1. Ge5Sn (space group I-4m2): PBE (remark: doubtful) D(E) averaged from about 0.2 eV below to about 0.2 eV above E$_{F}$ 0.062 states/eV per atom
2. Ag2Cu3NiSn2 (space group Pm), +3% biaxial strain in the (100) plane: PBE D(E) averaged from about 0.2 eV below to about 0.2 eV above E$_{F}$ 0.368 states/eV per atom, mean in-plane stress σ$_{∥}$ (positive = tensile) 2.281 GPa
3. In2NAs (space group P3m1), -1% biaxial strain in the (10-10) plane: PBE D(E) averaged from about 0.2 eV below to about 0.2 eV above E$_{F}$ 0.186 states/eV per atom
4. face-centered cubic Rh: PBE+SOC D(E) averaged from about 0.2 eV below to about 0.2 eV above E$_{F}$ 1.372 states/eV per atom, average Fermi velocity 5.705 10⁵ m/s
5. WTeO6 (space group P4/mmm): SCAN (remark: doubtful) D(E) averaged from about 0.2 eV below to about 0.2 eV above E$_{F}$ 0.046 states/eV per atom
6. rhombohedral ordered Si$_{0.5}$Sn$_{0.5}$ (space group R$\bar{3}$m): PBEsol+SOC D(E) averaged from about 0.2 eV below to about 0.2 eV above E$_{F}$ 0.234 states/eV per atom, average Fermi velocity 4.394 10⁵ m/s
7. monoclinic PtSTe (space group Cm): PBEsol D(E) averaged from about 0.2 eV below to about 0.2 eV above E$_{F}$ 0.512 states/eV per atom
8. tetragonal TiIrCo$_{2}$ (space group P4/mmm), (110)-plane biaxial strain: +1%, cell clamped out of plane: optB88-vdW D(E) averaged from about 0.2 eV below to about 0.2 eV above E$_{F}$ 1.149 states/eV per atom, average Fermi velocity 2.928 10⁵ m/s
9. trigonal SbTaAs$_{2}$Cl$_{2}$ (space group P3m1), external pressure of 2 GPa: PBE D(E) averaged from about 0.2 eV below to about 0.2 eV above E$_{F}$ 0.758 states/eV per atom
10. Li2Cd2NAs (space group R3m), at 10 GPa: PBEsol D(E) averaged from about 0.2 eV below to about 0.2 eV above E$_{F}$ 0.088 states/eV per atom
11. rhombohedral ordered NiS$_{0.5}$Te$_{0.5}$ (space group R3m), biaxial ε$_{∥}$ = -1.2%, (0001) plane: LDA D(E) averaged from about 0.2 eV below to about 0.2 eV above E$_{F}$ 0.563 states/eV per atom, average Fermi velocity 5.271 10⁵ m/s, strain energy 2.803 meV atom⁻¹, mean in-plane stress σ$_{∥}$ (positive = tensile) -2.334 GPa
12. ZrTa3Si4 (space group Pmm2): LAK D(E) averaged from about 0.2 eV below to about 0.2 eV above E$_{F}$ 0.369 states/eV per atom